DFT results

Formula  Symmetry  Method  Result
TaTc intermetallic  Pm-3m  r²SCAN  interband contribution to ε_2 at 0.5 eV 10; interband contribution to ε_2 at 0.75 eV 4.3; interband contribution to ε_2 at 1 eV 7.8; interband contribution to ε_2 at 1.25 eV 9.8; interband contribution to ε_2 at 1.5 eV 14; interband contribution to ε_2 at 2 eV 39
scotlandite (PbSO₃)  -  r2SCAN with spin–orbit coupling  valence-band spin splitting 0.00 meV; k-linear spin-splitting coefficient of the valence band 0.00 eV Å; conduction band spin-splitting energy 0.00 meV; SOC-induced spin-splitting parameter α (conduction band) 0.00 eV Å
LaCe2O4Br  P2/m  r2SCAN+U  J_s 0.15 T
MgIrIn₄ intermetallic  I4/mcm  r²SCAN  average Bader volume per Mg atom 6.4 Å^3; average Bader volume per Ir atom 26.9 Å^3; average Bader volume per In atom 24.2 Å^3